Calculations on La$_2$PdCu (Amm2, #38) with r2SCAN yield a R(450 nm) of 39 %, a R(550 nm) of 52 %, a R(633 nm) of 53 % and a R(650 nm) of 54 %.

Calculations on Ca$_2$PtGa$_{12}$ (P4/mmm, #123) with r2SCAN yield a R(450 nm) of 61 %, a R(550 nm) of 60 %, a R(633 nm) of 58 % and a R(650 nm) of 57 %.

Calculations on SrNi$_6$Si$_4$ (P$\bar{6}$m2, #187) with r2SCAN yield a R(450 nm) of 42 %, a R(550 nm) of 52 %, a R(633 nm) of 51 % and a R(650 nm) of 51 %.

With r2SCAN, we obtain for Ti$_6$In$_2$H (Fm$\bar{3}$m, #225) a R(450 nm) of 48 %, a R(550 nm) of 55 %, a R(633 nm) of 55 % and a R(650 nm) of 56 %.